| compound | system | theory | remark | result |
|---|---|---|---|---|
| a-InGaZnO$_4$ at a low density of 5.53 g/cm³ | In atom (bonded to 6 O; 3.86 Å from the defect) at interstitial H (charge +1; as a hydroxyl; nearest metals Ga at 2.4 Å, Ga at 2.5 Å, In at 2.7 Å, Ga at 2.8 Å and In at 3.5 Å) | LAK on r2SCAN geometries | such values missed their lab check, which had only other elements; a learned potential made the glass | QCC C_Q for In-115 155 MHz |
| a free-standing (011) film of 8 cation layers cut from polar orthorhombic (Pca21) Hf0.5Zr0.5O2 | polar axis c, Hf and Zr in alternate planes, with 1 × (O replaced by N on the positive face and H⁺ added on the negative face) per 37 Å² cell | one-shot HSE06 on r2SCAN+rVV10 orbitals and geometries | not checked against measurements | surface energy (mean of both faces, relative to the crystal and free NH3 and H2O at 0 K) 1.74 J m-2; formation energy relative to bulk monoclinic P21/c and gas-phase NH$_3$ and H$_2$O at 0 K 574.5 meV per cation; relative energy of the parent bulk polymorph, referenced to bulk monoclinic P21/c 66.1 meV per cation |
| Ge | point defect S$_{\mathrm{Ge}}$, N$_{defect}$ = 1E+20 cm-3, zero defect charge | PBEsol (partly with r2SCAN force constants) + T-matrix and Boltzmann transport | the same calculation in r2SCAN missed its lab check; rough, as its electronic state depends on the k-points; the host's gap nearly or wholly closes in this functional; the force constants are rough | average inverse phonon lifetime due to defects at 0.5 THz 0.16 ns⁻¹; average inverse phonon lifetime due to defects at 1 THz 3.4 ns⁻¹; average inverse phonon lifetime due to defects at 1.5 THz 35 ns⁻¹; average inverse phonon lifetime due to defects at 2 THz 55 ns⁻¹; average inverse phonon lifetime due to defects at 3 THz 30 ns⁻¹; average inverse phonon lifetime due to defects at 4 THz 27 ns⁻¹ |
| aqueous cleavage of the B-O bond of [B(OH)3-OH]⁻ by H2O2 (keeping its O-O bond) | 3 extra explicit H2O, [etchant] = 1 M, dissociative mechanism | PBE0-D3(BJ)/SMD//B3LYP-D4 | this method missed its lab check; the change with temperature is unreliable | log10 of the pseudo-first-order Eyring rate constant per bond in s⁻¹ at 80 °C and 1 mol/L etchant 4.9 |
| perovskite CaTiO$_3$ with 2 Ti replaced by Zr in a supercell of 8 formula units | single SQS, zero stress, space group P21, pseudocubic axes with a ≤ b ≤ c | DFT (LDA) | not checked against measurements; functionals give different space groups; includes local shifts around the defects | average polar displacement of Ti along a 0.000 Å; average polar displacement of Ti along b 0.009 Å; average Ti polar off-centering along c 0.000 Å; ionic dipole moment per unit volume from formal charges 0.5 μC/cm2 |
| ionization equilibrium [In(C$_6$H$_4$O$_2$)(H$_2$O)$_4$]⁺ ⇌ H⁺ + [In(C$_6$H$_4$O$_2$)(OH)(H$_2$O)$_3$] in aqueous media | ligand, in any protonation state: catecholate | DLPNO-CCSD(T)/CBS//B3LYP-D4 plus ωB97M-V/SMD solvation with no outer waters and a literature proton hydration energy | the same calculation in ωB97M-V/SMD missed its lab check; the method's mean absolute error on like measurements is 4.4 log units | acidity constant pK_a at 25 °C 3.9 |
| H-terminated Si(110) surface, one H atop each top Si atom, after F substitution of 2.4 H nm⁻² | reaction H(surface) + 1/2 F2(g) → F(surface) + 1/2 H2(g), surface unit cell of 1.25 nm² | rev-vdW-DF2//r2SCAN+rVV10 | r2SCAN+rVV10 missed its lab check on metals | ΔE$_r$ averaged over coverage from 0 to this value -3.70 eV |
| N2H4 adsorbed on Mo(110) precovered with 10.7 O per nm² | 1.12 nm² cell | optB88-vdW//rev-vdW-DF2 | the same calculation in rev-vdW-DF2 missed its lab check on clean surfaces; the layer has a lower arrangement that the search missed | ΔE$_{ads}$ (negative for stable adsorption) -1.96 eV; coverage-induced change in adsorption energy from the clean surface (positive if weaker) -0.25 eV |
| ZnO | point defect As$_{\mathrm{O}}$, net charge -1 per defect, number density 1 x 10^20/cm^3, scattering by free charge carriers excluded | PBEsol (partly with r2SCAN force constants) + T-matrix and Boltzmann transport | the same calculation in r2SCAN missed its lab check on dopants that give free carriers; the defect's scattering is probably a little low | κ$_L$ (⊥ c, 300 K) 25.1 W/(m·K); κ$_{ph}$(300 K) along c 29.2 W/(m·K) |
| gas-phase dissociation tBuNHNH2 → CH3C(CH2)(CH3)NHNH2 + H | parent molecule: tert-butylhydrazine | B2GP-PLYP-D3(BJ)//ωB97X-D3(BJ) | not checked against measurements | 0 K bond dissociation energy 4.23 eV |
| Cl at the coincidence interface of Cu(111) with two sheets of graphene | substituting on the most compressed Cu site, one solute atom per 0.66 nm², matched at 12:13 surface cells, rotated by 16.1°, graphene strained by -1.5% and -1.5% | r2SCAN+rVV10 | not checked against measurements; an idealized interface, with no sites tried inside the graphene | segregation energy ΔE$_{seg}$ from a bulk Cu substitutional site (negative if bound) -0.12 eV |
| amorphous In-Zn-O with In:Zn = 1:3 | Zn atom (neighbours O at 1.89, 1.98, 2.03 and 2.06 Å; H at 1.98 Å; nearest metal Zn at 2.95 Å; 1.98 Å from the defect) at interstitial H (charge 0; as H on metal; nearest metals Zn at 1.8 Å, Zn at 2.0 Å, In at 2.3 Å, In at 3.0 Å and Zn at 3.1 Å) | LAK on r2SCAN geometries | a learned potential made the glass; the structure isn't a minimum in HSE06; the isotropic part lacks core polarization; this form is never the stable one in HSE06 | a$_{iso}$(⁶⁷Zn) -31.1 MHz; ⁶⁷Zn hyperfine principal value (smallest in magnitude) -23.7 MHz; ⁶⁷Zn hyperfine tensor eigenvalue of second-largest magnitude -31.8 MHz; principal ⁶⁷Zn hyperfine coupling constant of largest magnitude -37.8 MHz |
| surface reaction CCHCCHCHO_ads → CCHCCHCO_ads + H_ads on single-crystal Ru(0001) | - | harmonic transition-state theory on optB88-vdW//rev-vdW-DF2 | the same calculation in rev-vdW-DF2 missed its lab check on barriers | base-10 logarithm of the forward reaction rate constant in s⁻¹ at 200 °C 11.5; base-10 logarithm of the forward reaction rate constant in s⁻¹ at 300 °C 11.7; base-10 logarithm of the forward reaction rate constant in s⁻¹ at 400 °C 11.9; base-10 logarithm of the per-site reverse rate constant in s⁻¹ at 300 °C and unit coverages 8.4 |
| AlH(Me-amd) adsorbed on Ni(111) | Me-amd: N,N'-dimethylacetamidinate | rev-vdW-DF2 | some starts fell apart, so it may be short-lived | C–C bond length in the adsorbate 1.51 Å; Al–H bond length in the adsorbate 1.59 Å |
| wurtzite AlN with Sc on 41.7% of the cation sites | (0001) film at -3% biaxial strain, one quasi-random Al28Sc20N48 cell | r2SCAN+rVV10 | not checked against measurements | longitudinal sound velocity v$_{33}$^D 9.04 km/s |
| CH$_3$Br/C49-TiSi$_2$(021) (Si-terminated, a < c < b) | - | rev-vdW-DF2 | this method missed its lab check on binding energies | harmonic-oscillator adsorption free energy at 10 Pa, 200 °C 0.72 eV; harmonic-oscillator adsorption free energy at 10 Pa, 300 °C 0.94 eV; harmonic-oscillator adsorption free energy at 10 Pa, 400 °C 1.16 eV |
| AlN | point defect Au$_{\mathrm{Al}}$, most stable configuration of each charge state | DFT-r2SCAN | not checked against measurements | defect relaxation volume in charge state -1 at E$_F$ = E$_{VBM}$ 10.3 Å³; defect relaxation volume in charge state -1 at E$_F$ = E$_{CBM}$ 3.6 Å³; rate of change of the formation energy with equibiaxial tensile strain in (001), charge -1, Fermi level at the top of the valence band -336 meV/%; strain derivative of the defect formation energy under uniaxial tension along [100], charge state -1, Fermi level at the VBM -120 meV/% |
| Al$_2$O$_3$(0001) (α phase, clean surface) | C atom (bonded to 2 F and C, and to O of the surface) of intact adsorbed hexafluorobutadiene, adsorbate coverage of 0.73 per nm² | HSE06 ΔSCF on r2SCAN+rVV10 geometries | not checked against measurements | BE(C 1s) − BE(C 1s, C bonded to 2 F and C in C$_4$F$_6$ gas) 0.68 eV |
| the gas-phase reaction TiCp2Me2 + NH3 → TiCp2Me(NH2) + CH4 | - | PBE0-D3(BJ) | - | modulus of the imaginary harmonic frequency of the transition structure 1347 cm^-1; interatomic distance between nitrogen and hydrogen in the transition state, for the bond that breaks 1.294 Å; interatomic distance between titanium and carbon in the transition state, for the bond that breaks 2.590 Å; d(C-H) of the forming bond in the transition state 1.361 Å; d(Ti-N) of the forming bond in the transition state 2.229 Å |
| amorphous In-Ga-Zn oxide (In:Ga:Zn = 4:2:3) | In atom (bonded to 6 O; 3.25 Å from the defect) at interstitial H (charge -1; as H on metal; nearest metals Zn at 1.6 Å, In at 1.9 Å, In at 2.4 Å, In at 3.1 Å and In at 3.2 Å) | LAK on r2SCAN geometries | such values missed their lab check, which had only other elements; a learned potential made the glass; usually not the lowest form at this charge; includes a lasting rearrangement of the glass | QCC C_Q for In-115 -75 MHz |
| zinc-blende SiGe | H$_{\mathrm{i}}$-F$_{\mathrm{i}}$ pair, ordered alloy, charge state 0 | DFT-r2SCAN | such values missed their lab check; one k-point can split like atoms by about 0.3 eV | average change in germanium 2p binding energy from its perfect-crystal value for 3 atoms 2.4 Å from the defect center (initial-state approximation) -0.16 eV; initial-state Ge 2p core-level shift ΔE$_B$ with respect to the perfect crystal for the atom at 3.3 Å from the defect centre 0.24 eV; average change in germanium 2p binding energy from its perfect-crystal value for 3 atoms 4.1 Å from the defect center (initial-state approximation) -0.09 eV; average change in germanium 2p binding energy from its perfect-crystal value for 3 atoms 5.7 Å from the defect center (initial-state approximation) -0.16 eV |
| polar orthorhombic (Pca21) HfO2 with Sr on 3.12% of the cation sites and compensating vacancies on 1.56% of the O sites | (111) film at +1% biaxial strain, one quasi-random Hf31SrO63 cell, lowest unconstrained path found for polarization reversal in 32 formula units | DFT (LDA) | not checked against measurements | polarisation switching barrier 41.6 meV per formula unit |
| bare Cu(111) surface | reaction Ta(NMe2)5 → C10H29N5Ta* + H* (by C-H scission; Ta(NMe2)5 = pentakis(dimethylamido)tantalum) at a full inhibitor layer of acetic acid (bound by AcOH → C2H3O2* + ½ H2; 6.7 per nm²), lateral cell area 1.48 nm², under 10 Pa of gas | transition-state theory on optB88-vdW//r2SCAN+rVV10 | not checked against measurements; a higher saddle may lie on the way; a product has no bond to the surface, and might desorb; assumes that the H is carried off; the inhibitors move aside, over an unknown barrier; with estimated vibrations | log10 of net reaction events per site per second at 150 °C, disregarding competing reactions -25.9; log10 of net reaction events per site per second at 250 °C, disregarding competing reactions -21.3; log10 of net reaction events per site per second at 350 °C, disregarding competing reactions -18.1 |
| gaseous In(O2CH)3 | name: tris(formato)indium | binary-encounter-Bethe (BEB) theory on Hartree-Fock orbitals with an ωB97M-V threshold | not checked against measurements | Maxwellian electron-impact ionization rate coefficient at T$_e$ = 2 eV 1.7e-16 m³/s; Maxwellian electron-impact ionization rate coefficient at T$_e$ = 3 eV 1.7e-15 m³/s; Maxwellian electron-impact ionization rate coefficient at T$_e$ = 5 eV 1.4e-14 m³/s; Maxwellian electron-impact ionization rate coefficient at T$_e$ = 10 eV 8.5e-14 m³/s |
| gas-phase dissociative ionization e⁻ + SnH3(OiPr) → SnH3 + OiPr⁺ (rearranged) + 2 e⁻ | - | B2GP-PLYP-D3(BJ)//ωB97X-D3(BJ) | not checked against measurements | 0 K thermochemical limit for the reaction 8.99 eV |
| amorphous In-Ga-Zn oxide (In:Ga:Zn = 2:2:1) | In atom (neighbours O at 2.07, 2.10, 2.13 and 2.13 Å; H at 2.27 Å; nearest metal In at 3.22 Å; 2.27 Å from the defect) at interstitial H (charge 0; as H on metal; nearest metals In at 2.3 Å, Ga at 2.3 Å, In at 2.4 Å, Ga at 2.4 Å and Ga at 2.9 Å) | HSE06 on r2SCAN geometries | a learned potential made the glass; this method's Ga and In couplings were 30 to 70% too small in two measured radicals; the isotropic part lacks core polarization; this form is never the stable one in HSE06 | a$_{iso}$(¹¹⁵In) -168 MHz; ¹¹⁵In HFCC (smallest-magnitude principal component) -153 MHz; second-strongest principal hyperfine coupling to the indium-115 nucleus -173 MHz; ¹¹⁵In hyperfine interaction along the principal axis of strongest coupling -177 MHz |
| the gas-phase dissociative ionization e⁻ + Ni(PF3) → Ni + PF3⁺ + 2 e⁻ | - | B2GP-PLYP-D3(BJ)//ωB97X-D3(BJ) | not checked against measurements; the double hybrid and the other functionals disagree | 0 K thermochemical limit for the reaction 13.70 eV |
| amorphous Si$_3$N$_4$, surface groups: 4.3 NH$_2$/nm² + 4.3 NH/nm² | reaction N-H* + Mo(NtBu)2(NMe2)2 → N-Mo(NtBu)2(NMe2)* + HNMe2 (Mo(NtBu)2(NMe2)2 = bis(tert-butylimido)bis(dimethylamido)molybdenum) at a full inhibitor layer of acetic acid (bound by AcOH + NH2* → C2H3O2* + NH3; 4.3 per nm²), less one molecule per cell,, lateral cell area 1.16 nm², under 10 Pa of gas | transition-state theory on r2SCAN+rVV10 | not checked against measurements; an unconfirmed saddle; its edge-sharing tetrahedra may be unusually reactive; one patch of a glass that a learned potential made; the separated products may be too high; the slab has a lower form; with estimated vibrations | log10 of net reaction events per site per second at 150 °C, disregarding competing reactions -14.9; log10 of net reaction events per site per second at 250 °C, disregarding competing reactions -13.3; log10 of net reaction events per site per second at 350 °C, disregarding competing reactions -12.2 |
| α-cristobalite SiO$_2$(101) surface with 4.9 NH$_2$/nm² | band of the antisymmetric C-H stretch of CH3 bonded to N (the higher in wavenumber of 2 such; 2 modes per cell) at the reacting site after the step N-H* + Hf(NEtMe)4 → N-Hf(NEtMe)3* + HNEtMe, 1.6 nm² supercell | r2SCAN+rVV10 | such values missed their lab check in r2SCAN+rVV10; one of several forms of this termination; the product may have lower forms | intensity-weighted mean harmonic frequency 3062 cm^-1; band position with Morse anharmonic correction 2928 cm^-1; harmonic band position after H → D exchange 2263 cm^-1 |
| Ti$_2$PbC MAX phase | at the r2SCAN equilibrium geometry | LAK + Boltzmann transport with a constant mean free path | not checked against measurements | Δρ$_⊥$/ρ$_0$ (orbital, averaged over three axes, Bλ = 100 T·nm) 1.2 %; Δρ$_⊥$/ρ$_0$ (orbital, averaged over three axes, Bλ = 1000 T·nm) 36 %; longitudinal Lorentz-force magnetoresistance Δρ/ρ$_0$ (three-axis mean, B × mean free path = 100 T nm) 0.64 %; longitudinal Lorentz-force magnetoresistance Δρ/ρ$_0$ (three-axis mean, B × mean free path = 1000 T nm) 10 % |
| amorphous In-W-O (In:W = 5:1) | - | DD-RSH-CAM (Thomas-Fermi range) | a learned potential made the glass; not checked against measurements; this method's gaps are too wide, to judge by measurements on In-Ga-Zn oxides; larger cells give narrower gaps | computed gap with band-tail states included 4.32 eV |
| Si_Al at the Σ3 (111)[1-10] STGB in CsCl-type NiAl | A = 0.57 nm² per solute | DFT-r2SCAN | not checked against measurements | Rice-Wang change in work of separation per solute atom, solute at its most stable site on either fracture surface (negative if embrittling) -0.60 eV; areal change in separation energy caused by the solute, for the most favorable site on either fracture surface -0.17 J m-2; surface segregation energy from a substitutional site in bulk NiAl, solute at its most stable site on either fracture surface (negative if bound) -0.77 eV |